DFT results

[r2SCAN] Sc₆Sb₅Se [C2/m]: elastic shear modulus = 44 GPa, elastic modulus = 110 GPa
[r2SCAN+rVV10] SrCd₂Cl₆ [P3̄1m]: magnetization M = 0.00 μB/atom